Computed values

| compound | system | functional | result |
|---|---|---|---|
| gaseous PH(NEt2)2 | name: bis(diethylamino)phosphine | ωB97M-V//ωB97X-D3(BJ) | N 2p share of the orbital emptied by vertical ionization 73 %; C 2p share of the orbital emptied by vertical ionization 10 %; H 1s share of the orbital emptied by vertical ionization 8 %; P 3p share of the orbital emptied by vertical ionization 4 %; root-mean-square radius of the orbital emptied by vertical ionization 2.1 Å |
| gaseous Ge(hmds)2 | name: bis(bis(trimethylsilyl)amido)germanium | ωB97M-V//ωB97X-D3(BJ) | N 2p share of the orbital emptied by vertical ionization 45 %; Ge 4p share of the orbital emptied by vertical ionization 19 %; Ge 4s share of the orbital emptied by vertical ionization 18 %; C 2p share of the orbital emptied by vertical ionization 8 %; root-mean-square radius of the orbital emptied by vertical ionization 2.3 Å |
| gaseous Hf(NHtBu)(OMe)3 | name: (tert-butylamido)trimethoxohafnium | ωB97M-V//ωB97X-D3(BJ) | N 2p share of the orbital emptied by vertical ionization 73 %; C 2p share of the orbital emptied by vertical ionization 9 %; Hf 5d share of the orbital emptied by vertical ionization 6 %; O 2p share of the orbital emptied by vertical ionization 6 %; root-mean-square radius of the orbital emptied by vertical ionization 1.6 Å |
| gaseous Cu(nacnac)(PF3) | name: (N,N'-dimethyl-2,4-pentanediiminato)(trifluorophosphine)copper | ωB97M-V//ωB97X-D3(BJ) | N 2p share of the orbital emptied by vertical ionization 46 %; C 2p share of the orbital emptied by vertical ionization 44 %; H 1s share of the orbital emptied by vertical ionization 6 %; root-mean-square radius of the orbital emptied by vertical ionization 2.0 Å |